DFT results

| Crystal | Case | Theory | Remark | Result |
|---|---|---|---|---|
| amorphous TiO2 with 4.1 OH per nm² | reaction C5H7O2* + H* → Hacac at a full inhibitor layer of acetylacetone (enol) (bound by Hacac + OH* → C5H7O2* + H2O; 2.0 per nm²), 1.46 nm² cell | r2SCAN+rVV10 | this method missed its lab check on layers' densities and losses; a higher saddle may lie on the way; one patch of a glass that a learned potential made | activation energy barrier 0.47 eV |
| α-phase Al2O3(0001) surface after hydroxylation, with an areal density of bridging OH of 15.3 nm⁻² | reaction O-AlMe2* + H2O2 → O-AlMe(OMe)* + H2O (oxidant's insertion; following O-H* + AlMe3 → O-AlMe2* + CH4; the grafted Al is bonded to one O and one OH of the surface), slab model with a 1.37 nm² lateral cell | RPBE//r2SCAN+rVV10 | not checked against measurements | forward reaction barrier from the adsorbed state 0.16 eV; TS energy vs. separated reactants 0.23 eV; reverse barrier height with respect to the products in their adsorbed state 4.16 eV; overall activation energy, largest rise from any state to a later one, with desorption included 0.30 eV |
| monoclinic ZrO2(-111) ALD starting surface with 4.5 bridging hydroxyls (OH) per nm² | reaction O-H* + O-Hf(NMe2)3* → (O)2Hf(NMe2)2* + HNMe2 (later ligand exchange; following O-H* + Hf(NMe2)4 → O-Hf(NMe2)3* + HNMe2; the grafted Hf is bonded to two O of the surface), slab model with a 1.33 nm² lateral cell | HSE06-D3(BJ)//r2SCAN+rVV10 | r2SCAN+rVV10 missed its lab check on barriers; may be largely strain | reaction barrier 1.27 eV; reverse barrier height with respect to the products in their adsorbed state 1.10 eV |
| H-covered GaP(001)-2×2 | reaction PH3(g) + H* → PH2* + H2(g) (exchange with a surface group; the molecule's H atom bonds to the surface group's H atom, and the rest of the molecule stays on the surface) at a surface P atom, one H on each dimer, 1.18 nm² cell | ωB97M-V//r2SCAN+rVV10 | not checked against measurements | forward reaction barrier from the adsorbed state 2.58 eV; TS energy vs. separated reactants 2.20 eV; reverse barrier height with respect to the products in their adsorbed state 1.75 eV; overall activation energy, largest rise from any state to a later one, with desorption included 2.58 eV |
| amorphous Si3N4 with 4.3×10¹⁴ cm⁻² NH2 and 4.3×10¹⁴ cm⁻² NH | reaction RuO4 → RuO4* (in which the surface's Si-N bond parts), 1.16 nm² of surface per supercell | optB88-vdW//r2SCAN+rVV10 | r2SCAN+rVV10 missed its lab check on barriers; an electron probably moves on adsorption; an unconfirmed saddle; its edge-sharing tetrahedra may be unusually reactive; its electronic state is in doubt; one patch of a glass that a learned potential made; the slab has a lower form | transition-state energy relative to the adsorbed state 1.08 eV |
| Si(100)-(2×1):H with one H on each dimer atom | etch step (*Ge)2(*GeH)SiH + HCl(g) → (*Ge)2SiHCl + *GeH2 (HCl breaking the Si-Ge dimer bond; Ge in place of three of the site's Si neighbours), periodic surface cell, 1.18 nm² in area | RPBE//r2SCAN+rVV10 | r2SCAN+rVV10 missed its lab check on barriers | intrinsic barrier from the adsorbed state 1.47 eV; ETS relative to the separated reactants 1.56 eV; activation barrier in the reverse direction 1.88 eV; maximum energy climb along the reaction path, from any state to a later one 1.56 eV |
| clean Ge(001)-2×1, strained by −3.0% in its plane | reaction GeH4(g) → GeH3* + H* (dissociative adsorption) at the two atoms of one dimer (bare Ge and bare Ge), 2.41 nm² cell | HSE06-D3(BJ)//r2SCAN+rVV10 | r2SCAN+rVV10 missed its lab check on barriers | forward reaction barrier from the adsorbed state 0.73 eV; TS energy vs. separated reactants 0.28 eV; ΔE‡_rev 2.01 eV; overall barrier height, largest energy difference between any state and a later, higher one 0.73 eV |
| bare TiN(100) surface | reaction [C4H9S]* + Ru(dmbd)(CO)3 → [C4H9S]Ru(dmbd)(CO)2* + CO (Ru(dmbd)(CO)3 = tricarbonyl(2,3-dimethylbutadiene)ruthenium) at a full inhibitor layer of butanethiol (bound by BuSH → C4H9S* + ½ H2; 5.6 per nm²), less one molecule per cell,, 1.78 nm² of surface per supercell | optB88-vdW//r2SCAN+rVV10 | not checked against measurements; from a constrained structure, not a true saddle; its electronic state is in doubt; the reference layer relaxed to a lower form | transition-state energy relative to the adsorbed state 2.78 eV |
| clean Si(001)-2x1, one subsurface Ge just under the site | reaction SiH3CH3(g) → SiH2CH3* + H* (dissociative adsorption) at the two atoms of one dimer (bare Si and bare Si), slab model with a 2.36 nm² lateral cell | RPBE//r2SCAN+rVV10 | r2SCAN+rVV10 missed its lab check on barriers | forward reaction barrier from the adsorbed state 0.21 eV; TS energy vs. separated reactants 0.28 eV; ΔE‡_rev 1.95 eV; overall barrier height, largest energy difference between any state and a later, higher one 0.28 eV |
| amorphous-phase ZrSiO4 | reaction Zr-O + H2O → Zr-OH + H-O of one molecule with one Zr-O bond, for the bond with the lowest-energy transition state found | r2SCAN+rVV10 | barely checked against measurements; a learned potential made the glass; probably about 0.2 eV too low, to judge by coupled cluster on molecules; the search is unsure in glasses with a metal; the attacked bond doesn't fully break | energy barrier relative to the most stable pre-reaction complex at the bond 0.39 eV |
| 2×1 reconstruction of the clean Ge(001) surface | reaction AsH3(g) → AsH2* + H* (dissociative adsorption; AsH2 goes to the Ge atom and H to the Sn atom) at neighbouring atoms of two dimers in one row (bare Ge and bare Sn), slab model with a 2.56 nm² lateral cell | rev-vdW-DF2//r2SCAN+rVV10 | r2SCAN+rVV10 missed its lab check on barriers; the adsorbed state is at another site | forward reaction barrier from the adsorbed state 0.65 eV |
| InP(100)-(2×2), ending in P dimers with one H each | etch step *PH + HBr(g) → Br (on 2 In) + *PH-H (HBr splitting its H-Br bond), periodic surface cell, 1.39 nm² in area | rev-vdW-DF2//r2SCAN+rVV10 | not checked against measurements | intrinsic barrier from the adsorbed state 0.50 eV; ETS relative to the separated reactants 0.08 eV; activation barrier in the reverse direction 1.26 eV |
| amorphous SiO2 surface with an OH density of 4.1 nm⁻² | reaction (O)2HfCl2* + H2O → (O)2HfCl(OH)* + HCl (co-reactant's ligand exchange; following O-H* + HfCl4 → O-HfCl3* + HCl and then O-H* + O-HfCl3* → (O)2HfCl2* + HCl; the grafted Hf is bonded to two O and one OH of the surface), slab model with a 1.45 nm² lateral cell | r2SCAN+rVV10 | this method missed its lab check on barriers; no saddle was found; one patch of a glass that a learned potential made | forward reaction barrier from the adsorbed state 1.49 eV |
| bare NiO(100) surface | etch step F2(g) → 2 F (each on 1 Ni) (F2 breaking its F-F bond), periodic surface cell, 1.38 nm² in area | r2SCAN+rVV10 | not checked against measurements; a spin crossing wasn't calculated; no Hubbard U; no saddle was found | reaction barrier with respect to the path's starting point 0.00 eV |
| Re(0001) with 8.6×10¹⁴ cm⁻² F adsorbed on the terrace | etch step *ReO3 + *F → ReO3F(g) (the Re is an adatom, and takes F from the terrace), periodic surface cell, 1.05 nm² in area | rev-vdW-DF2//r2SCAN+rVV10 | not checked against measurements; a higher saddle may lie on the way; other bonds change too | activation energy Ea 0.68 eV; energy barrier of the back reaction from the adsorbed products 0.93 eV; overall energy barrier, desorption included (largest energy rise from any state to any later state) 2.64 eV |
| otherwise hydrogen-covered (0001) face of 4H-SiC with bilayer steps | reaction PH3(g) → PH2* + H* (dissociative adsorption; PH2 goes to the Si atom and H to the C atom) at an atom of a step's edge and a top atom bonded to it (bare C and bare Si), slab model with a 2.62 nm² lateral cell | rev-vdW-DF2//r2SCAN+rVV10 | r2SCAN+rVV10 missed its lab check on barriers | forward reaction barrier from the adsorbed state 0.63 eV; TS energy vs. separated reactants -0.33 eV; ΔE‡_rev 2.67 eV |
| Si0.75Ge0.25(001)-(2×1) with H background coverage around the reaction site, fully strained to Si (−1.0%) | reaction Cl* + H* → HCl(g) (recombinative desorption) at the two atoms of one dimer (Si-Cl and Ge-H), slab model with a 2.36 nm² lateral cell | rev-vdW-DF2//r2SCAN+rVV10 | r2SCAN+rVV10 missed its lab check on barriers; no saddle was found; one random arrangement of the alloy | reaction barrier 2.32 eV |
| clean Mo(110) | reaction SiH3(NiPr2) → C6H16NSi* + H* (by C-H scission; SiH3(NiPr2) = (diisopropylamino)silane), 1.12 nm² of surface per supercell | r2SCAN+rVV10 | this method missed its lab check on barriers | transition-state energy relative to the adsorbed state 0.70 eV; apparent activation energy relative to the separated reactants -2.59 eV |
| clean a-HfO2 surface | reaction Hf(NEtMe)4 → Hf(NEtMe)3* + NEtMe* (Hf(NEtMe)4 = tetrakis(ethylmethylamido)hafnium), 1.19 nm² of surface per supercell | ωB97M-V//r2SCAN+rVV10 | r2SCAN+rVV10 missed its lab check on barriers; crowded by its periodic images; one patch of a glass that a learned potential made; the adsorbed molecule has a nearly broken bond | transition-state energy relative to the adsorbed state 0.35 eV |
| H-covered Al0.25Ga0.75N(0001) | reaction H* + H* → H2(g) (recombinative desorption) at two neighbouring top atoms (Ga-H and Ga-H), H on three top atoms in four, 1.04 nm² cell | rev-vdW-DF2//r2SCAN+rVV10 | r2SCAN+rVV10 missed its lab check on barriers; one random arrangement of the alloy | reaction barrier 2.38 eV; reverse barrier height with respect to the products in their adsorbed state 0.33 eV |
| amorphous Ta2O5 surface with an OH density of 4.7 nm⁻² | reaction C2H5O* → C2H4 + O* + H* at a full inhibitor layer of ethanol (bound by EtOH + OH* → C2H5O* + H2O; 4.7 per nm²), 1.27 nm² of surface per supercell | optB88-vdW//r2SCAN+rVV10 | r2SCAN+rVV10 missed its lab check on layers' densities and losses; one patch of a glass that a learned potential made; the slab has a lower form | activation energy barrier 1.98 eV; reaction energy ΔE, products in the adsorbed state 1.40 eV; reaction energy after desorption of the gaseous product 1.79 eV; E_des of the gaseous product 0.39 eV |
| a-Si2N2O with coverages of 1.7 nm⁻² for NH2, 3.4 nm⁻² for OH and 3.4 nm⁻² for NH | etch step (*NH)(*O)SiF2 + HF(g) → (*O)SiF3···*NH2 (HF adding across the Si-N back bond; once the site has reacted with 1 HF), before the step, the reacting Si has bonded neighbors F at 1.58 and 1.60 Å, O at 1.62 Å and N at 1.68 Å, simulation cell area 1.18 nm² | rev-vdW-DF2//r2SCAN+rVV10 | r2SCAN+rVV10 missed its lab check on barriers; a higher saddle may lie on the way; its edge-sharing tetrahedra may be unusually reactive; one patch of a glass that a learned potential made; one site of one small amorphous model; the surface is metastable, as it has a lower form | ΔE‡ relative to the adsorbed reactants 1.14 eV; ETS (relative to separated reactants) 0.36 eV; backward activation energy Ea,b 0.82 eV |
| clean W(110) | reaction HfCp(OMe)3 → HfC8H12O3* + H* + H* (in which further bonds part too; HfCp(OMe)3 = (cyclopentadienyl)trimethoxohafnium), 1.13 nm² of surface per supercell | optB88-vdW//r2SCAN+rVV10 | r2SCAN+rVV10 missed its lab check on barriers | transition-state energy relative to the adsorbed state 0.94 eV; apparent activation energy relative to the separated reactants -2.44 eV |
| fluorinated In2O3(111) surface of the bixbyite phase at a F coverage of 3.4 nm⁻² | ligand transfer F* + HI → I* + HF, which hands I to a top In atom (originally bonded to 3 O and 3 F), periodic surface cell, 1.78 nm² in area | RPBE//r2SCAN+rVV10 | r2SCAN+rVV10 missed its lab check on barriers | intrinsic barrier from the adsorbed state 0.68 eV; ETS relative to the separated reactants 0.83 eV; energy barrier of the back reaction from the adsorbed products 1.67 eV; overall energy barrier, desorption included (largest energy rise from any state to any later state) 0.83 eV |
| clean GaN(11-20) | reaction Ge (adatom) + Ga (top layer) → Ge (top layer) + Ga (adatom) (an adatom's exchange into the top layer), 1.14 nm² cell | rev-vdW-DF2//r2SCAN+rVV10 | not checked against measurements | reaction barrier 1.05 eV; ΔE‡_rev 1.58 eV; overall barrier height, largest energy difference between any state and a later, higher one 1.11 eV |
| bare c(4×4)β-reconstructed GaAs(001) surface | reaction H2S(g) → SH* + H* (dissociative adsorption) at the two atoms of one dimer (bare As and bare As), the block's central dimer, A_cell = 1.28 nm² | HSE06-D3(BJ)//r2SCAN+rVV10 | r2SCAN+rVV10 missed its lab check on barriers | forward reaction barrier from the adsorbed state 1.43 eV; TS energy vs. separated reactants 1.16 eV; ΔE‡_rev 0.34 eV; overall barrier height, largest energy difference between any state and a later, higher one 1.43 eV |
| bare MgO(100) surface | ligand transfer O* + Hacac → O-H* + acac*, which hands acac to a top Mg atom (originally bonded to 5 O), periodic surface cell, 1.41 nm² in area | r2SCAN+rVV10 | not checked against measurements; no saddle was found; the barrier from the intact adsorbed state is unknown | reaction barrier with respect to the path's starting point 0.00 eV |
| hydrogenated amorphous silicon carbonitride (a-SiCN:H, 39 at.% H, Si36N22C28H54 cell) | reaction Si-C + NH3 → Si-NH2 + H-C of one molecule with one Si-C bond, for the bond with the lowest-energy transition state found | r2SCAN+rVV10 | barely checked against measurements; the glass is a bond-switching model; probably about 0.2 eV too low, to judge by coupled cluster on molecules | energy barrier relative to the most stable pre-reaction complex at the bond 0.88 eV |
| otherwise H-saturated Si(001)(2×1) | reaction SiH2Cl2(g) → SiH2Cl* + Cl* (dissociative adsorption; SiH2Cl goes to the Sn atom and Cl to the Si atom) at the two atoms of one dimer (bare Si and bare Sn), slab model with a 2.36 nm² lateral cell | HSE06-D3(BJ)//r2SCAN+rVV10 with a ωB97M-V cluster correction | r2SCAN+rVV10 missed its lab check on barriers; a barrierless path may exist | forward reaction barrier from the adsorbed state 0.51 eV; TS energy vs. separated reactants -0.04 eV; ΔE‡_rev 1.91 eV; overall barrier height, largest energy difference between any state and a later, higher one 0.51 eV |
| Cu(100) with 3.9 F per nm² on its terrace | etch step *CuF + *F → CuF2(g) (the Cu is an adatom, and takes F from the terrace), 1.01 nm² cell | RPBE//r2SCAN+rVV10 | not checked against measurements; a higher saddle may lie on the way | activation energy Ea 0.11 eV; energy barrier of the back reaction from the adsorbed products 0.48 eV |
| clean InAs(110) surface | reaction Te (adatom) + As (top layer) → Te (top layer) + As (adatom) (an adatom's exchange into the top layer), slab model with a 1.57 nm² lateral cell | rev-vdW-DF2//r2SCAN+rVV10 | not checked against measurements; a lower path may exist | reaction barrier 1.05 eV; ΔE‡_rev 0.71 eV |
| Co(0001) with 1.2 Cl per nm² on its terrace | etch step *CoCl2 + *Cl → CoCl3(g) (the Co is an adatom, and takes Cl from the terrace), 0.84 nm² cell | rev-vdW-DF2//r2SCAN+rVV10 | not checked against measurements; a higher saddle may lie on the way; the saddle may be that of another motion | activation energy Ea 0.47 eV; energy barrier of the back reaction from the adsorbed products 0.13 eV |